DFT results

We ran LDA on r2SCAN+rVV10 geometries on a free-standing HfO2 slab (parent phase: monoclinic P21/c, orientation: (100), cation layers: 6) (NH substituted for O on both faces, 1 per face per 27 Å² cell) (remark: not checked against measurements) and found that its surface energy (mean of both faces, relative to the crystal and free NH3 and H2O at 0 K) is 2.57 J/m², its energy relative to the bulk monoclinic (P21/c) phase and free NH3 and H2O at 0 K is 726.2 meV per cation and its energy change from the bare film (per O replaced by NH, taking up NH3 and giving off H2O, negative if favorable) is 0.902 eV.
We ran PBEsol on r2SCAN+rVV10 geometries on a free-standing (010) film of 5 cation layers cut from non-polar orthorhombic (Pbcn) Hf0.5Zr0.5O2 (indexed on a 4.9 × 5.7 × 5.2 Å cell, Hf and Zr in alternate planes, bare) (remark: not checked against measurements) and found that its surface energy (mean of both faces) is 1.30 J/m², its energy relative to the bulk monoclinic (P21/c) phase is 564.2 meV per cation, its energy of the crystal that it was cut from relative to the bulk monoclinic (P21/c) phase is 146.2 meV per cation and its magnitude of the difference between its faces' vacuum levels is 0.21 eV.
We ran PBEsol on r2SCAN+rVV10 geometries on a free-standing (100) film of 4 cation layers cut from body-centred tetragonal (P42/mnm) GaN (Miller indices referred to a 5.5 × 5.5 × 3.2 Å cell, clean surface) (remark: not checked against measurements) and found that its surface energy (mean of both faces) is 1.21 J/m², its energy relative to the bulk wurtzite (P63mc) phase is 442.2 meV per cation, its energy of the crystal that it was cut from relative to the bulk wurtzite (P63mc) phase is 114.1 meV per cation and its magnitude of the difference between its faces' vacuum levels is 0.00 eV.
We ran r2SCAN on r2SCAN+rVV10 geometries on a t-ZrO2 (101) slab in vacuum (P42/nmc, 5 cation layers) (Miller indices referred to a 3.6 × 3.6 × 5.2 Å cell, clean surface) (remark: not checked against measurements) and found that its surface energy (mean of both faces) is 1.24 J/m², its energy relative to the bulk monoclinic (P21/c) phase is 431.3 meV per cation, its energy of the crystal that it was cut from relative to the bulk monoclinic (P21/c) phase is 79.8 meV per cation and its magnitude of the difference between its faces' vacuum levels is 0.00 eV.
When a freestanding rutile-type TiO2 (P42/mnm) nanosheet with (100) faces and a thickness of 6 cation layers (2×2 cell of area 54 Å², 2 O added to each side in a peroxo configuration) is calculated with LDA on r2SCAN+rVV10 geometries (remark: not checked against measurements), the surface energy (mean of both faces, relative to the crystal and free O2 at 0 K) is 1.05 J/m², the energy change from the bare film (per O added as a peroxide, taking up O2, negative if favorable) is -0.038 eV and the magnitude of the difference between its faces' vacuum levels is 0.02 eV.
We ran LDA on r2SCAN+rVV10 geometries on a freestanding (0001)-oriented film of wurtzite ZnO (P63mc, 2 cation layers thick) (2×2 surface unit cell (36 Å²) with 2 each of OH⁻ and H⁺ adsorbed on the positive and negative sides, respectively) (remark: not checked against measurements) and found that its surface energy (mean of both faces, relative to the crystal and free H2O at 0 K) is 0.46 J/m² and its energy relative to the bulk wurtzite (P63mc) phase and free H2O at 0 K is 257.7 meV per cation.
We ran r2SCAN+rVV10 on a free-standing (110) film of 8 cation layers cut from cubic (fluorite, Fm-3m) CeO2 (with 2 HF taken up on each face per 42 Å² cell) (remark: not checked against measurements) and found that its surface energy (mean of both faces, relative to the crystal and free HF at 0 K) is 0.11 J/m², its energy relative to the bulk cubic (fluorite, Fm-3m) phase and free HF at 0 K is 35.9 meV per cation and its energy change from the bare film (per HF taken up, negative if favorable) is -1.721 eV.
We ran r2SCAN on r2SCAN+rVV10 geometries on a free-standing (0001) film of 2 cation layers cut from wurtzite (P63mc) AlN (2×2 cell, with 3 × (F⁻ added on the positive face and H⁺ added on the negative face) per 33 Å² cell) (remark: not checked against measurements) and found that its surface energy (mean of both faces, relative to the crystal and free HF at 0 K) is -0.15 J/m² and its energy relative to the bulk wurtzite (P63mc) phase and free HF at 0 K is -77.9 meV per cation.
We ran r2SCAN+rVV10 on a substrate-free film with 6 layers of cations cut parallel to (001) from a theta-phase Al2O3 crystal (C2/m) (indexed with a = 11.8 Å, b = 2.9 Å, c = 5.6 Å, (2×1) slab, each surface with 2 adsorbed NH3 per 34 Å²) (remark: not checked against measurements) and found that its surface energy (mean of both faces, relative to the crystal and free NH3 at 0 K) is 0.57 J/m², its energy relative to the bulk α (corundum, R-3c) phase and free NH3 at 0 K is 177.8 meV per cation, its energy of the crystal that it was cut from relative to the bulk α (corundum, R-3c) phase is 76.9 meV per cation and its energy change from the bare film (per NH3 taken up, negative if favorable) is -2.304 eV.
We ran one-shot HSE06 on r2SCAN+rVV10 orbitals and geometries on a freestanding (110)-oriented film of rocksalt MgO (Fm-3m, 10 cation layers thick) ((2×2) surface cell of 50 Å², 2 HF adsorbed per side) (remark: not checked against measurements) and found that its surface energy (mean of both faces, relative to the crystal and free HF at 0 K) is 0.40 J/m², its energy relative to the bulk rock salt (Fm-3m) phase and free HF at 0 K is 61.1 meV per cation and its energy change from the bare film (per HF taken up, negative if favorable) is -3.118 eV.
When the (101) surface of MoSi2 in I4/mmm (outer planes as cut: Mo/Si/Si/Mo at depths of 0.0/1.0/2.0/3.0 Å, axes: 3.2 × 3.2 × 7.9 Å) is calculated with RPBE//rev-vdW-DF2 (remark: not checked against measurements), the surface energy (at mid-range chemical potentials) is 3.38 J/m².